DFT results

Hf2 O8 Ti1 Zr1 (Pm), -1.6% uniaxial deformation along [010]
functional: PET-MAD-S 1.6 (machine-learned potential)
volume: 11.2 Å³/atom

Be1 Cd3 Se4 (Cmmm)
functional: PET-OMat-S (machine-learned potential)
energy of formation: -0.39 eV/atom

Cr1 In2 Tl1 (P4₂/mnm)
functional: PBE
lattice constant a: 6.934 Å
lattice constant c: 7.879 Å

InAlSb2 (Pmc21)
functional: PET-OMat-S (machine-learned potential)
volume: 33.2 Å³/atom